Simulation summary

Crystal; Space group; Case; Functional; Remark; Defect formation energy [eV]
La2IrNi4Sb3; P-4m2; neutral nickel-on-antimony antisite (4-fold site), 30-atom cell, from the pure elements; HSE06; doubtful: it includes the strain energy of another functional's geometry; 1.81